First-principles data

Task: estimate the rev-vdW-DF2 result for cyclo[CCHCHCHCH]_ad + O_ad → cyclo[CCCHCHCH]_ad + OH_ad on the (100) surface of Ir (remark: this method missed its lab check).
Answer: activation energy relative to the separately adsorbed reactants 1.04 eV